| formula | space group | theory | cell volume per atom [Å³/atom] |
|---|---|---|---|
| FePtPdNi | P2/m | MACE-MPA-0 (machine-learned potential) | 13.9 |